Calculated properties

compound	symmetry	case	functional	remark	result
HZO	#7	substitutional chromium on the hafnium site (CrHf), polar orthorhombic phase, Hf and Zr in alternate (001) planes, charge 0, spin 1, about C1 symmetry, nucleus: O with 1 Cr at 2.12 Å, 2 Zr at 2.14 to 2.34 Å and 1 Hf at 2.25 Å, 2.12 Å from the atom with the most spin	DD-PBE0 on HSE06 geometries	-	a_iso(¹⁷O) 2.05 MHz; ¹⁷O anisotropic hfi parameter (A∥ − a)/2 1.46 MHz; ¹⁷O quadrupole coupling constant -1.79 MHz; ∫(ρ↑ − ρ↓) dV over the atom's Voronoi cell 0.006 electrons
elementary step HCOOH* → COOH* + H* on I-covered Mo(321) with 5.4 preadsorbed I atoms per nm²	-	A = 1.11 nm²	harmonic transition-state theory on RPBE//rev-vdW-DF2	the layer rearranges into a higher form than its reference, and a lower one may exist; any barrier to entering the layer is left out; no saddle, as the path falls straight to the products	log10(reaction probability per collision from the gas) at 300 °C, site blocking by the layer ignored -11.6
reaction O2* → 2 O* on Si-terminated HfSi(210) (axes b < c < a)	-	-	RPBE//rev-vdW-DF2	not checked against measurements	ΔE_r (each adsorbed species calculated separately) -5.25 eV
wurtzite zinc oxide	#186	defect pair of substitutional aluminum on the zinc site and substitutional silver on the zinc site (AlZn–AgZn), charge +1, spin 1/2, about C1 symmetry, nucleus: Zn with 4 O at 1.96 to 1.98 Å, 3.15 Å from the atom with the most spin	DD-PBE0 on HSE06 geometries	the isotropic part lacks core polarization	isotropic part of the zinc-67 hyperfine coupling -6.31 MHz; b(⁶⁷Zn) (hyperfine convention A∥ = a + 2b) -1.22 MHz
(111) surface of germanium with every outermost atom terminated by a single hydrogen atom	-	etch step Br2(g) → Br (on a further Ge) + Br (on a further Ge), with the surface's Ge-Ge and Ge-Ge parted, and Ge-H formed (the first reaction of Br2 near the Ge-Ge back bond of (*Ge)GeBr3), in-plane cell area of 1.25 nm²	transition-state theory on r²SCAN+rVV10	this method missed its lab check on barriers; a lower path may exist; another bond may react more easily	common logarithm of the rate in s⁻¹ per empty site for crossing the barrier from the gas at 1 Torr and 25 °C -4.7; common logarithm of the rate in s⁻¹ per empty site for crossing the barrier from the gas at 1 Torr and 250 °C -1.9; common logarithm of the rate in s⁻¹ per empty site for crossing the barrier from the gas at 1 Torr and 600 °C -0.3; log₁₀[k(25 °C)/s⁻¹] for reaction from the adsorbed complex -0.6; log₁₀[k(250 °C)/s⁻¹] for reaction from the adsorbed complex 4.8; log₁₀[k(600 °C)/s⁻¹] for reaction from the adsorbed complex 7.7
O vacancy with added H near the amorphous HfO2/amorphous SiO2 interface	-	distance from interface 1 into the amorphous SiO2: 0.8 Å	HISS	one site in one model; a metastable level in HSE06; the same calculation in HSE06 missed its lab check	(+1/0) charge transition level above the VBM of amorphous HfO2 5.21 eV
4H-SiC (P63mc) with S on 6.25% of the Si sites (3.0×10²¹ cm⁻³)	-	periodic array of neutral dopants, site beside 4 C (quasi-cubic), at the undoped r2SCAN lattice, site symmetry m, no spin-orbit coupling	r2SCAN	not checked against measurements	ΔE_C on doping, lowest sublevel of the split edge -0.278 eV; spectral weight of the lowest sublevel of the split CBM 24 %; shift of the second-lowest split CBM level upon doping -0.111 eV; CB-edge spectral weight in the 2nd-lowest split level 19 %; shift ΔE of the third-lowest CBM-derived level upon doping -0.060 eV; share of spectral weight in the third-lowest sublevel of the split CBM 25 %
amorphous Ga-Zn mixed oxide with a molar Ga-to-Zn ratio of 5:1	-	Ga atom (bonded to 4 O; 3.57 Å from the defect) at interstitial H (charge -1; as a hydroxyl; nearest metals Ga at 2.4 Å, Ga at 2.6 Å, Zn at 2.7 Å, Ga at 3.0 Å and Ga at 3.2 Å)	r2SCAN	not checked against measurements; a learned potential made the glass; metals trap two of the electrons; includes a lasting rearrangement of the glass; without the cell's charged background, about 0.2 eV higher per unit of positive charge; with the core hole its sign may differ	Ga 1s XPS binding energy shift (initial-state approximation) referenced to the mean of all Ga sites in the defect-free film -0.14 eV; initial-state Ga 1s core-level binding energy shift relative to the same atom in the defect-free structure -0.01 eV
trimolybdenum silicide	#223	copper diffusing by the vacancy mechanism, replacing molybdenum, with a molybdenum-site vacancy as its partner	RPBE on r²SCAN geometries	not checked against measurements	vacancy–solute binding energy, positive for attraction 0.59 eV
layered hexagonal (held flat) AlN with Li on 4.17% of the cation sites and Ta on 4.17% of the cation sites	-	stress-free, one quasi-random Al44Li2Ta2N48 cell	r²SCAN+rVV10	-	effective coordination number around Al 4.6; mean bond length at Al sites 1.943 angstrom; effective coordination number around Li 4.7; mean bond length at Li sites 2.070 angstrom; effective coordination number around Ta 4.8; mean bond length at Ta sites 1.993 angstrom
oxygen vacancy (V_O) close to the interface between amorphous La2O3 and amorphous HfO2	-	layer: amorphous HfO2, distance from interface 2: 0.4 Å, bonded atoms: 3 Hf + 1 La	HSE06	one site in one model	net spin magnetic moment in charge state +2 0.00 μ_B; shortest Hf-La internuclear distance across the vacancy with the defect in charge state +2 3.87 angstrom
2H-aluminum nitride	-	defect pair of substitutional germanium on the aluminum site and substitutional calcium on the aluminum site (GeAl–CaAl), charge -1, spin 1/2, about C1 symmetry, nucleus: Ge with 4 N at 1.88 to 2.01 Å, part of the defect and with the most spin	PBEsol on HSE06 geometries	this charge is never the stable one	e²qQ/h of ⁷³Ge 38.1 MHz; ∫(ρ↑ − ρ↓) dV over the atom's Voronoi cell 0.246 electrons
gaseous InCl2(NC4H8)	-	name: dichloro(pyrrolidino)indium	binary-encounter-Bethe (BEB) theory on G0W0 levels//ωB97X-D3(BJ)	not checked against measurements	k_iz (Maxwellian, T_e = 2 eV) 5.5e-16 m³/s; k_iz (Maxwellian, T_e = 3 eV) 4.7e-15 m³/s; k_iz (Maxwellian, T_e = 5 eV) 3.1e-14 m³/s; k_iz (Maxwellian, T_e = 10 eV) 1.6e-13 m³/s
Si–Si bond scission by HF2⁻ in water for the silicon model cluster SiH2(SiH3)–SiH3	-	4 additional explicit H₂O, etchant at 1 mol L⁻¹, associative reaction path	ωB97M-V/SMD//B3LYP-D4	this method missed its lab check	electronic complexation energy (reactant complex minus separated reactants) -16.3 kJ mol⁻¹; electronic energy of the first transition structure (Si–F formation accompanied by 2 H transfers) measured from the reactants at infinite separation 16.1 kJ mol⁻¹; electronic energy ΔE of the addition intermediate referenced to the free reactants 8.2 kJ mol⁻¹; TS2 electronic energy relative to separated reactants (Si-Si bond breaking, 2 H transfers) 60.9 kJ mol⁻¹; electronic energy of the post-reactive complex measured from the reactants at infinite separation -111.6 kJ mol⁻¹
hydroxylated hexagonal La2O3(0001), with 10.0 OH per nm²	-	reaction O-Zr(NEtMe)3* + H2O → O-Zr(NEtMe)2(OH)* + HNEtMe (co-reactant's ligand exchange; following O-H* + Zr(NEtMe)4 → O-Zr(NEtMe)3* + HNEtMe; the grafted Zr is bonded to one O and one OH of the surface), 1.20 nm² cell	rev-vdW-DF2//r²SCAN+rVV10	not checked against measurements	adsorption energy before reaction (negative if bound) -0.78 eV; reaction energy after desorption of the gaseous product, relative to the separated reactants -0.21 eV; energy change from separated reactants to products still adsorbed on the surface -1.29 eV; energy of desorption of the gaseous product 1.08 eV
reaction SiH3CH3* → CH3* + SiH3* on Si-terminated IrSi(011) (axes b < a < c) precovered with 5.1 F per nm²	-	A = 1.57 nm²	rev-vdW-DF2	this method missed its lab check on clean surfaces' barriers; it may split as it lands; the barrier may be too high, as the path starts above the reactants' lowest state; the surface itself rearranges; the layer rearranges into a higher form than its reference, and a lower one may exist	energy barrier for the surface reaction from the adsorbed initial state 3.04 eV